formula & symmetry & theory & Hill-averaged shear modulus G$_H$ [GPa] & Young's modulus E in the Hill approximation [GPa] & c$_{11}$ [GPa] & c$_{12}$ [GPa] & c$_{13}$ [GPa] & c$_{33}$ [GPa] \\
\hline
Mn$_4$Sb$_2$AsP & P$\bar{3}$m1 & SevenNet-0 (machine-learned potential) & 25.29 & 68.34 & 129.6 & 94.63 & 55.74 & 74.97 \\